Simulation summary

- Cu1 La1 O3 (R-3c), O-site F (F_O), substituted fraction x = 1/24: r²SCAN lattice parameter a 5.499 Å, c lattice constant 13.25 Å, mean distance between the dopant and its 2 nearest neighbours 2.052 Å, change in cell volume per atom 0.954 %
- C2 In1 Mg1 Zr4 (P-6m2), In-site Sn (Sn_In), substituted fraction x = 1/4: r²SCAN lattice parameter a 3.349 Å, c lattice constant 15.44 Å, mean distance between the dopant and its 12 nearest neighbours 3.257 Å, change in cell volume per atom -0.216 %